First-principles data

tetragonal TiO2(001) surface in P42/mnm, rutile structure, 17.7 Å thick slab, 1×1 relaxation cell, cut between planes separated by 1.48 Å, mixed Ti/O termination on both surfaces, Ti site 0.33 Å below the outermost atom / DFT-r2SCAN (remark: may depend on the slab's thickness) / outward displacement from the ideal bulk position -0.24 Å / in-plane displacement from the bulk position 0.00 Å / q_Bader 2.22 e / nearest Ti–O separation 1.777 Å
NiSi2, open step along [11-2] on the (111) surface, fluorite structure, unreconstructed, terrace ending in a whole Si-Ni-Si layer, one layer high, from the vicinal (597) surface with terraces 13.3 Å wide, second lowest-energy edge termination in PBEsol at midway chemical potentials, whose least coordinated atom is Si with 5 neighbours, with 1 more Si atom per period than the crystal and its terraces would have, mean over the Si atoms with 8 neighbours within 2.80 Å / DFT-PBEsol / z − z_bulk (z along the outward normal of the vicinal surface) 0.14 Å / average change from bulk in the lengths of bonds to neighboring atoms 0.5 %
rhombohedral Al2O3(10-14) surface in R-3c, corundum-type structure, 17.8 Å slab, relaxed in the 1×1 cell, a cut that shares one atomic plane's atoms between the two sides, with O outermost on both sides, for the outermost O atom / DFT-r2SCAN / outward displacement from the ideal bulk position 0.00 Å / in-plane displacement from the bulk position 0.12 Å / q_Bader -1.60 e / nearest O–Al separation 1.722 Å
TiN in Fm-3m, open step along [11-2] on the Ti-ended (111) surface, unreconstructed, one layer high, from the vicinal (153) surface with terraces 4.5 Å wide, second lowest-energy edge termination in PBEsol at midway chemical potentials, whose least coordinated atom is Ti with 2 neighbours, stoichiometric, for the N atom with 5 neighbours within 2.53 Å / DFT-PBEsol / z − z_bulk (z along the outward normal of the vicinal surface) 0.08 Å / average change from bulk in the lengths of bonds to neighboring atoms -2.0 %